Computed values

rhombohedral NaLaLiInCl6 (R3, No. 146) / PET-OMAD-S (machine-learned potential) (remark: doubtful: the cell and its end members may not have kept one structure) / mixing energy relative to NaLaIn2Cl6 and NaLaLi2Cl6 in the R3 structure 19.72 meV per atom
ZrAl2Si (Cmcm) / SCAN+rVV10 / E_f -0.46 eV atom⁻¹
hexagonal WMo3Se8 (P-6m2, No. 187), [11-20] axis strained by +1.5%, remaining dimensions unchanged / HSE06+D3(BJ) / calculated bandgap 1.11 eV
cubic LiZrRuP (F-43m, No. 216) / SCAN+rVV10 / atomic volume 14.0 Å³ per atom
orthorhombic Mo (Cccm, No. 66) / HISS / electronic DOS in a window of about ±0.2 eV centered on the Fermi energy 0.802 states/eV per atom
tetragonal Ni5Ag (P4/mmm, No. 123) / DFT (PBEsol) / lowest ω_opt(Γ) (< 0 if imaginary) 90.41 cm^-1
WRu3Al2 (P4/mmm), +1% biaxial strain in the (100) plane / HSE06 hybrid DFT / calculated bandgap 0.00 eV
trigonal LaCoPoO6 (P312, No. 149) / PET-MAD-S 1.6 (machine-learned potential) / lowest ω_opt(Γ) (< 0 if imaginary) 99.45 cm^-1
orthorhombic Bi2O2Se (Immm, No. 71) / DFT (PBEsol) (remark: without LO-TO splitting) / highest-frequency Γ mode without LO–TO splitting 328 cm^-1
rhombohedral MgVI4 (R-3m, No. 166), [11-20] axis strained by +3.6%, remaining dimensions unchanged / r2SCAN+D3(BJ) (remark: without LO-TO splitting) / highest-frequency Γ mode without LO–TO splitting 274 cm^-1
monoclinic Al3InS6 (Cm, No. 8) / r2SCAN meta-GGA / unit-cell edge length a 12.58 Å / cell length b 6.772 Å / c lattice constant 7.010 Å / ρ 2.514 g/cm³ / average nearest-neighbor distance 2.256 Å / ∠(a, c) of the conventional cell 120.8 degrees
tetragonal Na2HgO2 (I4/mmm, No. 139), -1% [100] uniaxial strain / PBEsol+D3 / calculated smallest valence-to-conduction band gap at the same k-point 1.664 eV